{"compound": "Si2GeC", "space_group": "P-4m2", "method": "LDA", "volume [Å^3/atom]": 15}
{"compound": "molybdenum nitride MoN", "space_group": "P63/mmc, #194", "system": "(10-10) surface plane, 7.4 Å film", "method": "GGA-PBE", "DOS within ~0.2 eV of EF [states/eV per atom]": 0.619}
{"compound": "Fe", "space_group": "Fm-3m, #225", "system": "(111) surface plane, 7.9 Å film", "method": "r²SCAN", "remark": "doubtful", "DOS within ~0.2 eV of EF [states/eV per atom]": 2.276}
{"compound": "CSi7", "space_group": "P-4m2", "system": "neutral Si vacancy (site 2 of 4), 32-atom cell, C-rich", "method": "SCAN", "remark": "doubtful: it includes the strain energy of another functional's geometry", "ΔEf [eV]": 3.3}
{"compound": "monoclinic KO3Cl", "system": "(010) surface plane, 11.2 Å film", "method": "GGA-PBEsol", "E_vac − E_CBM [eV]": 1.7}
{"compound": "Ti2AlN", "space_group": "P63/mmc", "system": "Sn substituting for Ti, 1 in 16", "method": "GGA-PBEsol", "DOS within ~0.4 eV of EF [states/eV per atom]": 0.434}
{"compound": "CoAl2O4", "space_group": "Fd-3m", "system": "neutral O vacancy, 28-atom cell", "method": "GGA-PBE", "total spin moment per cell [Bohr magnetons]": 0.000, "highest spin moment of any atom [Bohr magnetons]": 2.558}
{"compound": "ruthenium nickel silicide RuNiSi4", "space_group": "P4/mmm, #123", "system": "(101) surface plane, 6.4 Å film", "method": "GGA-PBE", "DOS within ~0.2 eV of EF [states/eV per atom]": 0.446}